Simulation summary

Crystal; Case; Theory; Remark; Result
Si(111) surface with H termination; reaction GaCH3(g) + H* → GaH(CH3)* (insertion in a surface bond) at a surface Si atom, 1.15 nm² simulation cell; HSE06-D3(BJ)//r2SCAN+rVV10; not checked against measurements; "adsorption energy before reaction, E(adsorbed) − E(separated) -0.46 eV; product energy referenced to the separated reactants -1.36 eV"
AlN in the flat-layer P6_3/mmc-type hexagonal structure (planarity imposed), with B on 12.5% and Gd on 12.5% of cation sites; fully relaxed, single Al36B6Gd6N48 SQS; DFT-PBEsol; not checked against measurements; "lattice parameter a 3.398 Å; unit-cell dimension along the c axis 4.258 Å"
α-cristobalite SiO2(101) with a single-silanol density of 4.9 nm⁻²; "reaction Ge-O-H* + SiH3(NiPr2) → Ge-O-SiH3* + HNiPr2 (next cycle's ligand exchange; following O-H* + GeCl4 → O-GeCl3* + HCl and then O-GeCl3* + H2O → O-GeCl2(OH)* + HCl and then O-GeCl2(OH)* + H2O → O-GeCl(OH)2* + HCl and then O-GeCl(OH)2* + H2O → O-Ge(OH)3* + HCl; the grafted Ge is bonded to one O of the surface), computational cell spanning 1.63 nm^2"; HSE06-D3(BJ)//r2SCAN+rVV10; not checked against measurements; "E(pre-reaction complex) − E(surface) − E(gas-phase reactant) -0.92 eV; reaction energy from separated reactants to separated products -0.50 eV; overall reaction energy at the most favourable site found (isolated reactants → isolated products) -0.73 eV; energy of reaction with all products still adsorbed, relative to the isolated reactants -1.18 eV; energy of desorption of the volatile reaction product 0.67 eV"
ZnO(10-10) (wurtzite), fluorinated, 11.9 F per square nanometre; "C atom (in C5HF6O2; bonded to 3 F and C; one of 2 alike) of reacted hexafluoroacetylacetone (enol) (split into C5HF6O2 (on Zn) and H (on O)), surface coverage 0.75 nm⁻²"; r2SCAN+rVV10; "the surface is metastable, as it has a lower form; other products may be lower"; "shortest C–F bond length 1.33 Å; max. C-F bond distance 1.34 Å; length of the C–C bond 1.54 Å; height z (z = 0 at the top heavy atom of the adsorbate-free surface) 1.8 Å"